Computed values

compound	space group	case	method	remark	result
corundum (Al₂O₃)	-	iridium dopant on an aluminum site, charge +1, spin 1/2, about C3 symmetry, nucleus: O with 4 Al at 1.85 to 1.97 Å, 4.38 Å from the atom with the most spin, mean of 3 alike	DD-PBE0 on HSE06 geometries	-	a_iso(¹⁷O) -1.39 MHz; anisotropic ¹⁷O hyperfine coupling constant b (A∥ = a + 2b) -0.50 MHz; nuclear quadrupole coupling constant of ¹⁷O 2.34 MHz; N↑ − N↓ in the atom's Voronoi cell 0.002 electrons
WSi₂ (C11b), (114)[1-10] symmetric tilt GB, Ni on Si site	-	solute concentration at the boundary of 1 atom/0.82 nm²	DFT-PBEsol	not checked against measurements	energy change on moving the solute from a substitutional site in bulk WSi₂ to the most stable segregation site -1.82 eV
Zn_i point defect near the interface of a-HfO₂ on a-InGaZn₄O₇	-	3.9 Å into the amorphous InGaZn4O7 from interface 2, bonded to 4 O at charge +2	DFT (r2SCAN)	one site in one model; shallow levels aren't counted; the defect moves or rebonds away from this site	stable defect charge from VBM to CBM of amorphous InGaZn₄O₇ 2 e
MgO	-	titanium–scandium defect pair (Ti_Mg–Sc_Mg), charge 0, spin 3/2, about C2v symmetry, nucleus: O with 5 Mg at 2.03 to 2.11 Å and 1 Ti at 2.21 Å, 2.21 Å from the atom with the most spin, mean of 2 alike	PBEsol on HSE06 geometries	-	a_iso(¹⁷O) 0.50 MHz; anisotropic ¹⁷O hyperfine coupling constant b (A∥ = a + 2b) 1.17 MHz; nuclear quadrupole coupling constant of ¹⁷O -0.40 MHz; N↑ − N↓ in the atom's Voronoi cell 0.060 electrons
near-interface N vacancy in HfO₂/GaN(0001)	-	d = 0.9 Å from interface 2 into GaN, (000-1) N-face of GaN abutting HfO₂, NN: 3 Ga + 1 Hf	hybrid DFT (HSE06)	one site in one model; the defect moves or rebonds away from this site; includes a wider rearrangement of the stack; this method missed its lab check; includes rebonding	offset ΔQ of the potential energy minima in the configuration coordinate diagram, +3/-1 28.0 amu^½ Å
scission of chemisorbed Ni(CH₂CHCH₂) into adsorbed Ni and adsorbed CH₂CHCH₂ on Al-terminated Ni₂Al₃(10-11)	-	-	r2SCAN+rVV10//rev-vdW-DF2	the same calculation in rev-vdW-DF2 missed its lab check	activation energy (E_a) relative to the adsorbed reactant state 1.11 eV
alpha-quartz GeO2	P3121	Hf on Ge's site next to Hf on Ge's site, charge +1, spin 1/2, about C1 symmetry, nucleus: Ge with 4 O at 1.72 to 1.75 Å, 3.68 Å from the atom with the most spin	PBEsol on HSE06 geometries	a lower, rearranged state exists	N↑ − N↓ in the atom's Voronoi cell -0.001 electrons
β-Si₃N₄(0001) functionalized with OH at 6.0/nm² and NH at 6.0/nm²	-	band of the O-H stretch of hydrogen-bonded OH bonded to Si (one mode per cell) at the reacting site after the step O-H* + HfCl4 → O-HfCl3* + HCl, 1.5 nm² per periodic cell	r2SCAN+rVV10	the product may have lower forms	mean bond length ⟨r⟩ of the stretching bonds 0.968 Å; Cartesian IFC between the bonded atoms in the bond direction 45.8 eV/Å²; H···N hydrogen bond distance 2.11 Å
elementary step RhCl(CO)₂* → Rh(CO)₂* + Cl* on O-covered Rh(211) with 7.5 preadsorbed O atoms per nm²	-	slab cell with a surface area of 1.07 nm²	harmonic transition-state theory on r2SCAN+rVV10//rev-vdW-DF2	the same calculation in rev-vdW-DF2 missed its lab check on clean surfaces' barriers; the layer rearranges into a higher form than its reference, and a lower one may exist; the barrier may be too high, as the path starts above the reactants' lowest state; the slab's lower magnetic state isn't used; may be too fast, as any rise to the separated fragments isn't counted	log10 k_f(200 °C) in s⁻¹ 10.6; log10 k_f(300 °C) in s⁻¹ 11.2; log10 k_f(400 °C) in s⁻¹ 11.5
antipolar orthorhombic (Pbca) Hf₀.₅Zr₀.₅O₂ doped with 12.5 cat.% Sc, charge-compensated by oxygen vacancies on 3.12% of the O sites	-	ε_xx = ε_yy = +2% referred to the polar phase's (111) plane, this phase's own lowest-energy orientation, one SQS realization, Hf₁₄Zr₁₄Sc₄O₆₂	HSE06 on r2SCAN+rVV10 geometries	not checked against measurements; the polar phase is strongly distorted	film energy relative to the polar orthorhombic phase (Pca2_1) film -2.3 meV per formula unit
polar Pca2_1 ZrO₂(001) slab between the Ti faces of two TiN(111) electrodes shorted together	-	8 cation planes thick, rock-salt TiN strained to fit the film, abrupt single-domain model, polarization counted from cubic fluorite, with 1/2 O removed for each outermost cation at its top interface, polarized toward the top interface, at the interface that the polarization points toward	r2SCAN+rVV10	not checked against measurements; the film reconstructed here	distance between the film's outermost cation plane and the first electrode plane 2.54 Å; buckling of the first electrode layer 0.15 Å; areal Bader charge density of the nearer half of the electrode 2.86 e/nm²; avg. Bader charge, outermost film O -1.46 e; height of the film's outermost O atom relative to its last cation plane 1.24 Å
a-Ta₂O₅ with 4.7 OH/nm²	-	reaction O-Ti(OiPr)3* + H2O → O-Ti(OH)(OiPr)2* + iPrOH (co-reactant's ligand exchange; following O-H* + Ti(OiPr)4 → O-Ti(OiPr)3* + iPrOH; the grafted Ti is bonded to two O and one OH of the surface), in-plane supercell area 1.27 nm²	transition-state theory on r2SCAN+rVV10	this method missed its lab check on barriers; one patch of a glass that a learned potential made; the barrier may be largely the molecule's release from another site; the products lie above the transition state	log10 r (r in s⁻¹ per free site), from the gas phase at 1 Torr and 100 °C 0.0; log10 r (r in s⁻¹ per free site), from the gas phase at 1 Torr and 200 °C 0.4; log10 r (r in s⁻¹ per free site), from the gas phase at 1 Torr and 300 °C 0.7; log10 r (r in s⁻¹ per free site), from the gas phase at 1 Torr and 400 °C 0.9; log k (base 10, s⁻¹) referenced to the adsorbed state, T = 100 °C 1.8; log k (base 10, s⁻¹) referenced to the adsorbed state, T = 200 °C 4.0
amorphous In-Ga mixed oxide with a molar In-to-Ga ratio of 2:1	-	O atom (bonded to 1 In and 2 Ga at 1.82 to 2.04 Å), defect-free, melt-quenched sample 7	DFT (r2SCAN)	such values missed their lab check; a learned potential made the glass	C_Q (e²qQ/h) of ¹⁷O 5.72 MHz; EFG asymmetry parameter η 0.18
clean (001) face of ZrO₂ in the monoclinic phase	-	etch step *OH + *OH → *O + H2O(g) (H2O forming from OH and a neighbouring OH; once the site has reacted with 2 HCl), A_cell = 1.07 nm²	rev-vdW-DF2//r2SCAN+rVV10	not checked against measurements; the product is barely a minimum; the surface is metastable, as it has a lower form	desorption energy E_des of the volatile product 0.48 eV
polar Pca2_1 Hf₀.₅Zr₀.₅O₂(001) slab between the (110) faces of two vanadium electrodes shorted together	-	8 cation planes thick, ordered alloy, bcc V strained to fit the film, abrupt single-domain model, polarization counted from cubic fluorite, polarized from bottom to top, with one O moved from the film's outermost layer into the electrode at the bottom interface, one per 79 Å², neutral cell, planes counted from the interface that the polarization points away from	r2SCAN+rVV10	not checked against measurements	mean cation Bader charge q_Bader in cation plane 7 2.65 e; mean cation Bader charge q_Bader in cation plane 8 2.07 e
gas-phase ligand exchange YCp3 + AlH3 → YHCp2 + AlH2Cp	-	-	ωB97X-D3(BJ)	-	molar reaction entropy Δ_rS at T = 298 K and p = 1 bar 79.0 J/(mol K); zero-point vibrational energy contribution to the heat of reaction -3.3 kJ mol⁻¹